crystal & space group & system & theory & remark & result \\
\hline
Y6P5Bi & C2/m & - & vdW-DF3-opt2 & - & near-Fermi-level density of states (DOS, window half-width ≈ 0.4 eV) 0.153 states/eV per atom \\
antiperovskite tetramanganese nitride & - & substitutional indium on the manganese site (In_Mn) (12-fold site), 1/32 substitution & HSE03 & - & near-Fermi-level density of states (DOS, window half-width ≈ 0.4 eV) 0.520 states/eV per atom; spin polarization near the Fermi level -78.04 %; M_tot per cell 118.3 Bohr magnetons; largest single-site spin moment (m_max) 4.236 Bohr magnetons \\
HgPb2Sn3Te6 & P-1, triclinic & neutral tin-on-tellurium antisite (Sn_Te) (next to 2 Hg, 1 Pb and 3 Sn), 36-atom host supercell & DFT-PBEsol & - & near-Fermi-level density of states (DOS, window half-width ≈ 0.4 eV) 0.309 states/eV per atom \\
A15 SbTi3 & - & - & DFT (LDA) & - & near-Fermi-level density of states (DOS, window half-width ≈ 0.4 eV) 1.528 states/eV per atom \\
Ti2Ir2Co2GaAl & P-4m2 & Nb substituting for Ti (site 1 of 2), 1 in 8 & DFT-PBEsol & - & near-Fermi-level density of states (DOS, window half-width ≈ 0.4 eV) 0.552 states/eV per atom; spin polarization near the Fermi level 33.54 %; M_tot per cell 8.97 Bohr magnetons; largest single-site spin moment (m_max) 1.051 Bohr magnetons \\
Ta3W2 & I4/mmm, tetragonal & neutral missing tantalum atom (v_Ta) (8-fold site), 25-atom host supercell & HISS & - & near-Fermi-level density of states (DOS, window half-width ≈ 0.4 eV) 0.732 states/eV per atom \\
Ru3Ir2 & P-6m2 & Mn substituting for Ir (site 2 of 2), 8.33% Mn & DFT-r2SCAN & - & near-Fermi-level density of states (DOS, window half-width ≈ 0.4 eV) 0.862 states/eV per atom \\
Ba4CaZn & P4/mmm, tetragonal & - & DFT (LDA) & - & near-Fermi-level density of states (DOS, window half-width ≈ 0.4 eV) 1.177 states/eV per atom \\
C6Hf5Sc & C2/m, monoclinic & - & DFT-HSE06 & - & near-Fermi-level density of states (DOS, window half-width ≈ 0.4 eV) 0.197 states/eV per atom \\
Au4Li3 & Immm & - & DFT-HSE06 & - & near-Fermi-level density of states (DOS, window half-width ≈ 0.4 eV) 0.211 states/eV per atom \\
Al2Co8NbTi & P3m1, trigonal & neutral titanium-on-aluminum antisite (Ti_Al) (next to 3 Al, 12 Co and 1 Ti), 36-atom host supercell & DFT-r2SCAN & doubtful & near-Fermi-level density of states (DOS, window half-width ≈ 0.4 eV) 1.035 states/eV per atom; spin polarization near the Fermi level -37.89 %; M_tot per cell 31.03 Bohr magnetons; largest single-site spin moment (m_max) 1.835 Bohr magnetons \\
ZrTa2MoS8 & Pmm2 & neutral Mo-on-Ta antisite (site 1 of 2), 24-atom cell & rVV10 & - & near-Fermi-level density of states (DOS, window half-width ≈ 0.4 eV) 0.535 states/eV per atom; spin polarization near the Fermi level -1.03 %; M_tot per cell 1.265 Bohr magnetons; largest single-site spin moment (m_max) 0.461 Bohr magnetons \\
CoCuRu2 & P-6m2, hexagonal & neutral copper-on-cobalt antisite (Cu_Co), 36-atom host supercell & SOGGA & - & near-Fermi-level density of states (DOS, window half-width ≈ 0.4 eV) 1.142 states/eV per atom; spin polarization near the Fermi level 8.11 %; largest single-site spin moment (m_max) 0.875 Bohr magnetons \\
AlCo5NbPt & Amm2, orthorhombic & - & DFT-PBEsol & - & near-Fermi-level density of states (DOS, window half-width ≈ 0.4 eV) 1.187 states/eV per atom; spin polarization near the Fermi level -38.94 %; largest single-site spin moment (m_max) 1.096 Bohr magnetons \\
IrNi7Pt4 & P-3m1, trigonal & substitutional cobalt on the nickel site (Co_Ni) (site 1 of 4), 14.3% Co doping & DFT (LDA) & - & near-Fermi-level density of states (DOS, window half-width ≈ 0.4 eV) 1.683 states/eV per atom; spin polarization near the Fermi level -26.93 %; M_tot per cell 3.609 Bohr magnetons; largest single-site spin moment (m_max) 0.704 Bohr magnetons \\
Rb2Mo3As3 & P-6m2 & K substituting for Rb (site 1 of 2), 1 in 8 & DFT-r2SCAN & - & near-Fermi-level density of states (DOS, window half-width ≈ 0.4 eV) 0.499 states/eV per atom \\
B4ReU & Cmmm, orthorhombic & substitutional hafnium on the uranium site (Hf_U), 1/4 substitution & DFT (LDA) & - & near-Fermi-level density of states (DOS, window half-width ≈ 0.4 eV) 0.641 states/eV per atom \\
Ca3Ge3Pt2 & P21/m, monoclinic & neutral missing calcium atom (v_Ca) (9-fold site), 32-atom host supercell & DFT-PBEsol & - & near-Fermi-level density of states (DOS, window half-width ≈ 0.4 eV) 0.506 states/eV per atom \\
TaSi2 & P3212 & Pb substituting for Ta, 1 in 9 & HISS & - & near-Fermi-level density of states (DOS, window half-width ≈ 0.4 eV) 0.235 states/eV per atom \\
NbNi2Si4Ti & P4mm, tetragonal & - & r2SCAN+rVV10 & - & near-Fermi-level density of states (DOS, window half-width ≈ 0.4 eV) 0.626 states/eV per atom \\
D022 niobium trialuminide & - & substitutional mercury on the aluminum site (Hg_Al) (site 2 of 2), 1/27 substitution & AM05 & - & near-Fermi-level density of states (DOS, window half-width ≈ 0.4 eV) 0.227 states/eV per atom \\
tetragonal CuO2Sr & - & substitutional bromine on the oxygen site (Br_O), 1/16 substitution & DFT-HSE06 & - & near-Fermi-level density of states (DOS, window half-width ≈ 0.4 eV) 0.131 states/eV per atom \\
A15 IrTi3 & Pm-3n, cubic & substitutional zinc on the titanium site (Zn_Ti), 4.17% Zn doping & r2SCAN-L & - & near-Fermi-level density of states (DOS, window half-width ≈ 0.4 eV) 1.254 states/eV per atom \\
Au4In2SnSb & Pmm2 & - & DFT-r2SCAN & - & near-Fermi-level density of states (DOS, window half-width ≈ 0.4 eV) 0.363 states/eV per atom \\
TaTi3Si2Ge2 & Pmm2 & - & DFT-PBEsol & - & near-Fermi-level density of states (DOS, window half-width ≈ 0.4 eV) 0.579 states/eV per atom \\
Ge4MnNi3Sr2 & C222, orthorhombic & substitutional silver on the nickel site (Ag_Ni) (5-fold site), 1/9 substitution & optPBE-vdW & - & near-Fermi-level density of states (DOS, window half-width ≈ 0.4 eV) 0.617 states/eV per atom; spin polarization near the Fermi level 0.53 %; M_tot per cell 8.249 Bohr magnetons; largest single-site spin moment (m_max) 3.062 Bohr magnetons \\
Cr2O6Ti & P-31m, trigonal & - & DFT-PBEsol & - & near-Fermi-level density of states (DOS, window half-width ≈ 0.4 eV) 0.431 states/eV per atom; spin polarization near the Fermi level 98.93 %; largest single-site spin moment (m_max) 1.908 Bohr magnetons \\
Ge4HfMo2Zr3 & Amm2, orthorhombic & - & DFT-r2SCAN & - & near-Fermi-level density of states (DOS, window half-width ≈ 0.4 eV) 0.335 states/eV per atom; Hf2MoGe2–Zr2MoGe2 mixing energy (P4/mbm endmembers as reference) 0.360 meV/atom \\
Co2GaZr5 & I4/mcm, tetragonal & - & DFT-HSE06 & - & near-Fermi-level density of states (DOS, window half-width ≈ 0.4 eV) 0.643 states/eV per atom \\
CCuNb2 MAX phase & - & substitutional manganese on the niobium site (Mn_Nb), 1/16 substitution & DFT-HSE06 & - & near-Fermi-level density of states (DOS, window half-width ≈ 0.4 eV) 0.468 states/eV per atom \\
VSiTe & P4/nmm & I substituting for Te, 1 in 8 & HSE06+D3(BJ) & - & near-Fermi-level density of states (DOS, window half-width ≈ 0.4 eV) 0.418 states/eV per atom \\
Al3Ir2NiTi3 & P-62m, hexagonal & - & HSE03 & doubtful: the average over energy may be far from the value at the Fermi level itself, and can even change the other way & near-Fermi-level density of states (DOS, window half-width ≈ 0.4 eV) 0.210 states/eV per atom \\